Al3O3N (Pnma), (001) surface, ending in half a plane of Al2O4 over Al, from the bulk band edges by HSE06 → ionization potential 8.9 eV